Computed values

| crystal | space group | case | theory | remark | result |
|---|---|---|---|---|---|
| monoclinic PtNiGeSi | P2_1/m | - | PBE | - | E_form -0.49 eV atom⁻¹ |
| stishovite (SiO2) | P42/mnm | neutral Si vacancy, 24-atom cell | PBEsol | doubtful: the moment doesn't fit the electron count, so bands are partly filled on this k-mesh | total spin moment per cell 3.088 Bohr magnetons; maximum spin magnetic moment on a single atom 0.433 Bohr magnetons |
| CoAl6 | C2/m | - | PBE | - | volume per atom 14.9 Å^3/atom |
| CaSn3S4 | Pm-3m | - | MACE-MPA-0+D3(BJ) (machine-learned potential) | - | bulk modulus 62 GPa |
| monoclinic PbGe3TeSe3 | Cm | - | PBE | - | E_form -0.22 eV atom⁻¹ |
| trigonal TaWMo3P5 | P3m1 | neutral Mo-on-P antisite defect (site 4 of 5), 30-atom cell | LDA | - | average outward breathing displacement of the defect's nearest neighbours 0.134 angstrom; maximum host-atom displacement 0.353 angstrom |
| LiNbO3-type ZnSnO3 | R3c | - | LDA | - | volume per atom 10.8 Å^3/atom |
| Zr | - | (0001) film, about 13 Å thick, with Nb for the outermost Zr | BLYP | - | DOS near EF (about ±0.2 eV) 1.816 states/eV per atom |